Computed values

Task: estimate the optB88-vdW//r2SCAN+rVV10 result for the reaction [C4H10O3P]* + MoCl5 → Cl* + [C4H10O3P]MoCl4* at a full inhibitor layer of butylphosphonic acid (bound by BuPO3H2 → PC4H10O3* + ½ H2; 5.7 per nm²), less one molecule per cell, on bare Ru(0001) (1.57 nm² cell) (remark: not checked against measurements; includes a rearrangement of the surface; the reference layer relaxed to a lower form; the top may be a constrained point on the way into the layer).
Answer: E_TS − E(separated reactants) -0.72 eV